## tetragonal strontium titanate, vanadium atom occupying a strontium lattice site, 1 of 8 replaced
r2SCAN meta-GGA results
substitutional energy: 5.2 eV

## YPd4Au3 (space group Pmma), iron atom occupying a palladium lattice site (site 1 of 2), 1 of 16 replaced
DFT (PBEsol) results
substitutional energy: 1.4 eV

## Ti5Cu (space group Cmmm), Ni substituting for Cu, 1 in 6
r²SCAN+rVV10 results
substitutional energy: -0.3 eV

## InGa4AlP6 (space group Pmm2), silicon atom occupying a gallium lattice site (site 2 of 4), 1 of 8 replaced
revTPSS results
remark: doubtful: it includes the strain energy of another functional's geometry
substitutional energy: 1.3 eV

## La3SnO3 (space group C2/m), indium atom occupying a tin lattice site, 1 of 4 replaced
PET-OMat-S (machine-learned potential) results
substitutional energy: 0.7 eV

## Na2Pb2S3 (space group P-1), tin atom occupying a lead lattice site, 1 of 10 replaced
MS-B86bl results
remark: doubtful: it includes the strain energy of another functional's geometry
substitutional energy: 0.2 eV

## K2Na2SSe (space group P4mm), I substituting for S, 1 in 4
SOGGA results
remark: doubtful
substitutional energy: 1.0 eV

## Cu3SbSe4 (space group I-42m), Mo substituting for Sb, 1 in 4
PET-MAD-S 1.6 (machine-learned potential) results
substitutional energy: -0.4 eV

## Ag2ZnSiO4 (space group Pc), As substituting for Si, 1 in 4
r²SCAN+rVV10 results
substitutional energy: 5.2 eV

## Mo5CrC6 (space group Imm2), sulfur atom occupying a carbon lattice site (next to 1 Cr and 5 Mo), 1 of 12 replaced
PET-MAD-S 1.6 (machine-learned potential) results
substitutional energy: 0.0 eV

## Hf2Ir2Co2InGa (space group P-4m2), lead atom occupying an indium lattice site, 1 of 4 replaced
GAM results
remark: doubtful: it includes the strain energy of another functional's geometry
substitutional energy: 1.3 eV

## Sc4Si3 (space group I-43d), germanium atom occupying a silicon lattice site, 1 of 12 replaced
DFT (PBEsol) results
substitutional energy: -0.3 eV

## CuHgSeBr (space group Pmma), aluminum atom occupying a mercury lattice site (site 2 of 2), 1 of 8 replaced
r2SCAN meta-GGA results
substitutional energy: -0.5 eV

## ScBi4SbTe9 (space group Cm), germanium atom occupying a bismuth lattice site (site 3 of 4), 1 of 12 replaced
PET-MAD-S 1.6 (machine-learned potential) results
remark: doubtful: it includes the strain energy of another functional's geometry
substitutional energy: 0.7 eV

## RhTaO4 (space group P2/c), manganese atom occupying a rhodium lattice site, 1 of 4 replaced
DFT (PBEsol) results
substitutional energy: -2.2 eV

## Nb2CN (space group P-6m2), arsenic atom occupying a nitrogen lattice site (site 2 of 2), 1 of 12 replaced
DFT (PBEsol) results
substitutional energy: 4.5 eV

## Zr2TiNb2N5 (space group I4mm), C substituting for N (next to 2 Nb and 4 Zr), 1 in 25
r2SCAN meta-GGA results
substitutional energy: 1.4 eV

## Ta2Co (space group I4/mcm), niobium atom occupying a tantalum lattice site, 1 of 16 replaced
BEEF-vdW results
substitutional energy: 0.1 eV

## CaZnIn (space group P31m), gallium atom occupying a zinc lattice site, 1 of 9 replaced
r2SCAN meta-GGA results
substitutional energy: -0.3 eV

## Pt5Se7Te3 (space group P1), antimony atom occupying a tellurium lattice site (site 3 of 3), 1 of 6 replaced
mBEEF results
remark: doubtful: it includes the strain energy of another functional's geometry
substitutional energy: 0.0 eV

## GeBi4STe6 (space group P-3m1), selenium atom occupying a tellurium lattice site (site 3 of 3), 1 of 18 replaced
optPBE-vdW results
remark: doubtful: it includes the strain energy of another functional's geometry
substitutional energy: -0.2 eV

## Ga7AlP7As (space group Cm), nitrogen atom occupying a phosphorus lattice site (site 1 of 7), 1 of 14 replaced
DFT-LDA results
remark: doubtful: it includes the strain energy of another functional's geometry
substitutional energy: 0.2 eV

## GeSiCSn (space group Pmc21), phosphorus atom occupying a silicon lattice site, 1 of 8 replaced
PET-OMat-S (machine-learned potential) results
substitutional energy: 0.5 eV

## Bi2GeO5 (space group Cm), arsenic atom occupying an oxygen lattice site (site 3 of 4), 1 of 20 replaced
DFT (PBEsol) results
substitutional energy: 4.7 eV

## Ta2Pt3S2Se8 (space group P-1), bismuth atom occupying a tantalum lattice site, 1 of 4 replaced
rVV10 results
substitutional energy: 2.2 eV

## Sn5Ge3Si4 (space group Pm), phosphorus atom occupying a tin lattice site (site 5 of 5), 1 of 10 replaced
DFT (PBEsol) results
substitutional energy: 0.1 eV

## Ir2AuZn4 (space group Cmmm), Cd substituting for Zn (11-fold site), 1 in 16
DFT (PBEsol) results
substitutional energy: 0.6 eV

## In2Ga4Te3S3, bismuth atom occupying a tellurium lattice site (next to 3 Ga) in a sheet, 1 of 9 replaced
HSE06 hybrid DFT results
remark: doubtful: it includes the strain energy of another functional's geometry
substitutional energy: 1.7 eV

## Hf2Ru6B (space group Fm-3m), Cl substituting for B, 1 in 4
r2SCAN meta-GGA results
remark: doubtful
substitutional energy: 2.3 eV

## Ta2AgCuAl2 (space group Pm), niobium atom occupying a tantalum lattice site (next to 2 Ag, 7 Al, 3 Cu and 4 Ta), 1 of 12 replaced
HSE06 hybrid DFT results
remark: doubtful: it includes the strain energy of another functional's geometry
substitutional energy: -0.2 eV

## MgLaNi2P2 (space group P-3m1), Li substituting for Mg, 1 in 4
MACE-MPA-0 (machine-learned potential) results
substitutional energy: -0.1 eV

## CoNi3Cu4 (space group P-4m2), Pt substituting for Co, 1 in 4
DFT (PBEsol) results
substitutional energy: -0.6 eV